DFT results

crystal & system & method & remark & work of separation on the CoSi2 side of the interface, with the CoSi2 interfacial layer left behind [J/m2] \\
\hline
the coincidence interface of Si-terminated CoSi2(111) with N-terminated WC-type TaN(0001) & matched at 7:12 surface cells, rotated by 10.9°, TaN strained by -2.2% and -2.2% & r2SCAN+rVV10 & not checked against measurements; an idealized interface; a lower structure may exist; the clean interface may be only metastable & 3.58 \\
coincidence interface of Si-terminated CoSi2(111) with β-Si3N4(0001) & periodic interface cell with 4:1 surface cells, 0° between the lattices, Si3N4 strain -1.2% × -1.2% & r2SCAN & not checked against measurements; an idealized interface & 3.13 \\
coincidence interface of Si-terminated CoSi2(111) with Ru(0001) & domain matching at 7:13 surface unit cells, 5.2° twist, Ru carrying strains of 2% and 2% & RPBE & not checked against measurements; an idealized interface & 2.44 \\